1. CsLaSeTe (space group R3m): DFT-PBEsol mean electron mass 0.53 electron masses
2. Zr3Pd4BiAs3 (space group I222): DFT-r2SCAN mean electron mass 0.43 electron masses